Simulation summary

| Crystal | Space group | System | Method | Remark | Result |
|---|---|---|---|---|---|
| Si(110) with one H on each top Si atom | - | etch step (*Si)(*SiH)2SiI + I(g) → (*SiH)2SiI2 + *Si• (I• breaking the Si-Si back bond), surface unit cell of 1.25 nm² | r²SCAN+rVV10 | this method missed its lab check on barriers; semilocal DFT tends to lower or remove radicals' barriers | energy barrier from the adsorbed state 0.75 eV; reverse activation energy 0.59 eV |
| oxygen interstitial near the heterointerface of an amorphous HfO₂ film on amorphous Al₂O₃ | - | z = 4.4 Å into a-HfO₂ (z = 0 at interface 2), bonding neighbors: q = +2, 1 Hf + 2 O, and q = -2, 3 Hf | HISS | one site in one model; the glass itself may hold the carrier; the same calculation in HSE06 missed its lab check | Fermi level above the amorphous HfO₂ VBM at which charge states +2 and +1 have equal formation energy 0.32 eV |
| In-Ga-O in the amorphous phase (In:Ga at. ratio 2:1) | - | In atom (bonded to 5 O; 3.64 Å from the defect) at interstitial H (charge -1; as H on metal; nearest metals Ga at 1.7 Å, In at 1.9 Å, Ga at 3.0 Å, In at 3.2 Å and In at 3.4 Å) | r²SCAN | such values missed their lab check, which had only other elements; a learned potential made the glass; the structure isn't a minimum in HSE06; usually not the lowest form at this charge | ¹¹⁵In quadrupole coupling C_Q (eQV_zz/h) 246 MHz; electric field gradient asymmetry parameter 0.56 |
| CuAu-I ordered In₀.₅Ga₀.₅As | P-4m2 | defect pair of beryllium replacing gallium and a hydrogen interstitial defect, In and Ga in alternate (001) planes (the real alloy is mostly random), charge 0, Cs symmetry, local vibrational mode: the 4th highest of 6, a bend or wag of H across its bonds to As and Be | r²SCAN | the cell may be too small | mode frequency (harmonic) 495 cm⁻¹; harmonic wavenumber with deuterium substituted for the hydrogen atom of the defect 361 cm⁻¹ |
| clean (100) surface of TiN | - | C atom (bonded to 3 H and N) of intact adsorbed HNEtMe, adsorbate coverage of 0.86 per nm² | r²SCAN ΔSCF on r²SCAN+rVV10 geometries | not checked against measurements; the hole is probably overscreened in this small cell | core-level C 1s binding-energy shift (relative to C bonded to 3 H and N in gaseous HNEtMe, after adding the adsorbate-free surface's work function) -1.45 eV; final-state (screening) part of the C 1s shift (relative to C bonded to 3 H and N in gaseous HNEtMe, after adding the adsorbate-free surface's work function) -2.26 eV |
| amorphous Ga2O3 | - | Ga atom (bonded to 5 O; 2.94 Å from the defect) at an O vacancy holding two H (charge 0; as two H on metals; the missing O was bonded to 3 Ga; nearest metals Ga at 1.9 Å, Ga at 2.2 Å, Ga at 2.6 Å, Ga at 2.7 Å and Ga at 2.9 Å) | r²SCAN | not checked against measurements; a learned potential made the glass; with the core hole its sign may differ | initial-state contribution to the Ga 1s binding energy shift from the average over Ga atoms in the defect-free film -0.05 eV; Ga 1s binding energy shift in the initial-state approximation, relative to the same atom without the defect 0.06 eV |
| (2×1) Si₀.₅Ge₀.₅(100) with one hydrogen atom chemisorbed on each atom of the surface dimers | - | etch step (*Ge)(*Si)SiF2 + HF(g) + H2O(g) → (*Ge)SiF3 + *SiH + H2O(g) (HF breaking the Si-Si back bond, with H2O as the proton's relay; once the site has reacted with 1 HF), Si with initial-state bonds to F at 1.60 and 1.61 Å, to Si at 2.35 Å and to Ge at 2.39 Å, 2.35 Å bond cleaving, in a 1.22 nm² cell | HSE06-D3(BJ)//r²SCAN+rVV10 with a ωB97M-V cluster correction | not checked against measurements; one random arrangement of the alloy | coadsorption energy E_coads of both reactant molecules (negative = bound) -0.73 eV; ΔE_rxn with reactants and products at infinite separation -1.33 eV; E(adsorbed products) − E(separated reactants) -1.44 eV; desorption energy of the gas-phase product 0.11 eV |
| planar-constrained hexagonal h-BeO with 25% of the cations replaced by Zn | - | fully relaxed, single Be₃₆Zn₁₂O₄₈ SQS | r²SCAN+rVV10 | not checked against measurements | a lattice parameter 2.843 angstrom; c lattice parameter 5.019 angstrom |